First-principles data

compound & case & functional & remark & result \\
\hline
aqueous-phase Si–O bond scission by H$_3$PO$_4$ + H$_3$O⁺ in the SiO$_2$ model cluster SiF$_3$-OSi(OH)$_3$ & 3 further explicit waters, etchant at 1 mol/L, its parts already together, a second alternative to the lowest path found, associative path & ωB97M-V/C-PCM//B3LYP-D4 & this method missed its lab check & maximum Gibbs energy rise from the reactants or any minimum to a later transition state at 25 °C 62.3 kJ/mol \\
acid-hydrolytic rupture of the Si–N linkage of Si(OH)$_3$-NH$_2$ (a molecular model of silicon nitride) by H$_3$O⁺ in aqueous media & 1 further explicit water, etchant at 1 mol/L, associative path & ωB97M-V/SMD//B3LYP-D4 & this method missed its lab check; with so few waters the separated reactants lie too high, so the etchant seems too reactive; ωB97M-V's Si-N barriers are far below those from measured etch rates & maximum Gibbs energy rise from the reactants or any minimum to a later transition state at 25 °C 36.1 kJ/mol; base-10 logarithm of the per-bond Eyring rate in s⁻¹ at 25 °C and an etchant concentration of 1 mol L⁻¹ 6.5 \\
aqueous-phase oxidation by peroxyacetic acid of the Si-Si bond in silicon modeled as a SiH(SiH$_3$)$_2$-SiH$_3$ cluster & one-step oxidation, [etchant] = 1 M, 3 extra explicit H2O & PBE0-D3(BJ)/SMD//B3LYP-D4 & this method missed its lab check & maximum Gibbs energy rise from the reactants or any minimum to a later transition state at 25 °C 95.0 kJ/mol; base-10 logarithm of the per-bond Eyring rate in s⁻¹ at 25 °C and an etchant concentration of 1 mol L⁻¹ -3.8 \\
aqueous oxidation of the Si-Si bond of Si(BH3⁻)(SiH3)(OH)-SiH3 (a cluster model of silicon with boron) by HO2⁻ & extra explicit H2O: 3, etchant: 1 mol/L, reaction type: multistep oxidation & ωB97M-V/SMD//B3LYP-D4 & this method missed its lab check; continuum solvation is poor at so high a charge & maximum Gibbs energy rise from the reactants or any minimum to a later transition state at 25 °C 59.9 kJ/mol; base-10 logarithm of the per-bond Eyring rate in s⁻¹ at 25 °C and an etchant concentration of 1 mol L⁻¹ 2.3; log k$_2$ (Eyring, per bond, k$_2$ in M⁻¹ s⁻¹, 25 °C, infinite dilution) 2.3 \\
the aqueous cleavage of the Si-O bond of SiF3-OSi(OH)2F (a cluster model of SiO2) by H3PO4 & 3 further explicit waters, etchant at 1 mol/L, associative path & ωB97M-V/C-PCM//B3LYP-D4 & this method missed its lab check & maximum Gibbs energy rise from the reactants or any minimum to a later transition state at 25 °C 48.7 kJ/mol; base-10 logarithm of the per-bond Eyring rate in s⁻¹ at 25 °C and an etchant concentration of 1 mol L⁻¹ 4.3 \\
aqueous cleavage of the Si-H bond of Si(SiH3)(NH2)(OH)-H (a cluster model of silicon with nitrogen) by HF & 3 extra explicit H2O, [etchant] = 1 M, associative pathway & r2SCAN-D4/SMD//B3LYP-D4 & this method missed its lab check; probably overstates the barrier, as another protonated group would leave first & activation free energy at 25 °C (largest rise from the reactants or any earlier minimum, on or off the pathway) 86.1 kJ/mol; base-10 logarithm of the per-bond Eyring rate in s⁻¹ at 25 °C and an etchant concentration of 1 mol L⁻¹ -2.3 \\
aqueous cleavage of the Si-F bond of Si(SiH3)3-F (a cluster model of silicon after a halogen's etch) by HO2⁻ (keeping its O-O bond) & with 3 extra explicit water molecules and 1 M etchant, via an associative route other than the lowest route identified & PBE0-D3(BJ)/SMD//B3LYP-D4 & this method missed its lab check; rough, as a constrained structure stands in for a saddle & maximum Gibbs energy rise from the reactants or any minimum to a later transition state at 25 °C 41.5 kJ/mol \\
Ge–O bond cleavage in Ge(OH)$_3$-OGe(OH)$_3$ (a cluster model of GeO$_2$) by HBr in aqueous solution & 1 M pre-complexed etchant, +3 explicit H2O, associative route & ωB97M-V/C-PCM//B3LYP-D4 & this method missed its lab check & maximum Gibbs energy rise from the reactants or any minimum to a later transition state at 25 °C 35.4 kJ/mol; log10 of the pseudo-first-order Eyring rate constant per bond in s⁻¹ at 25 °C and 1 mol/L preassociated etchant 6.6 \\
aqueous-phase HF$_2$⁻-induced scission of the phosphorus–oxygen bond in PO(OH)$_2$-OPO(OH)$_2$ (a cluster representing phosphorus-doped silica glass) & 3 extra explicit H2O, [etchant] = 1 M, associative pathway & ωB97M-V/SMD//B3LYP-D4 & this method missed its lab check & maximum Gibbs energy rise from the reactants or any minimum to a later transition state at 25 °C 84.1 kJ/mol; base-10 logarithm of the per-bond Eyring rate in s⁻¹ at 25 °C and an etchant concentration of 1 mol L⁻¹ -1.9; log k$_2$ (Eyring, per bond, k$_2$ in M⁻¹ s⁻¹, 25 °C, infinite dilution) 6.5 \\
the aqueous cleavage of the Si-Ge bond of SiH2(GeH3)-GeH3 (a cluster model of SiGe) by F⁻ & 3 further explicit waters, etchant at 1 mol/L, an alternative to the lowest path found, associative path & ωB97M-V/SMD//B3LYP-D4 & this method missed its lab check; rough, as a constrained structure stands in for a saddle; ωB97M-V's barriers for Ge and SiGe are far above those from measured etch rates & maximum Gibbs energy rise from the reactants or any minimum to a later transition state at 25 °C 83.5 kJ/mol \\
Si–Si bond cleavage in the silicon cluster model SiH(SiH$_3$)$_2$-SiH$_3$ by aqueous HO$_2$⁻ with the O–O bond left intact & 3 extra explicit H2O, [etchant] = 1 M, associative pathway & ωB97M-V/SMD//B3LYP-D4 & this method missed its lab check & maximum Gibbs energy rise from the reactants or any minimum to a later transition state at 25 °C 83.5 kJ/mol; base-10 logarithm of the per-bond Eyring rate in s⁻¹ at 25 °C and an etchant concentration of 1 mol L⁻¹ -1.8; log k$_2$ (Eyring, per bond, k$_2$ in M⁻¹ s⁻¹, 25 °C, infinite dilution) -1.8 \\
aqueous cleavage of the Si-O bond of Si(OSi(OH)3)(OH)2-OSi(OH)3 (a cluster model of SiO2) by HF2⁻ & 3 extra explicit H2O, [etchant] = 1 M, associative pathway & LC-ωPBE-D3(BJ)/SMD//B3LYP-D4 & this method missed its lab check & maximum Gibbs energy rise from the reactants or any minimum to a later transition state at 25 °C 45.9 kJ/mol; base-10 logarithm of the per-bond Eyring rate in s⁻¹ at 25 °C and an etchant concentration of 1 mol L⁻¹ 4.7 \\